First-principles data

With HSE06, as a correction to r2SCAN+rVV10, we obtain for the (110) surface plane of CuAlTeS (space group I212121) an IP (HSE06) of 5.77 eV and an E_vac − E_C (HSE06) of 4.00 eV.
Calculations on the (110) surface plane of Cd4TeSe2S (space group I-42m) with HSE06, as a correction to r2SCAN+rVV10 yield an IP (HSE06) of 6.15 eV and an E_vac − E_C (HSE06) of 4.59 eV.
Calculations on the (110) surface plane of BaZn2Si2O7 (space group Cmcm) with HSE06, as a correction to r2SCAN+rVV10 (remark: about 1.4 eV less on a face of like energy) yield an IP (HSE06) of 7.97 eV and a HSE06 electron affinity of the most stable surface of 2.67 eV.
Calculations on the (11-1) surface plane of monoclinic silver orthovanadate (atoms: as cut, against: SiC) with HSE06, as a correction to r2SCAN yield an IP (HSE06) of 5.93 eV and an E_vac − E_C (HSE06) of 3.58 eV.
With HSE06, as a correction to r2SCAN+rVV10, we obtain for the (111) surface plane of cesium aluminate (space group Fd-3m) (remark: from the mean of two faces 1.7 eV apart; about 0.7 eV less on a face of like energy) an IP (HSE06) of 5.32 eV and an E_vac − E_C (HSE06) of -0.90 eV.